First-principles data

With rSCAN, we obtain for Au3AlRh2S6 [#12] (remark: doubtful: it includes the strain energy of another functional's geometry) an energy of mixing from AuRhS2 and AuAlS2 in the R-3m structure of -26.30 meV/atom.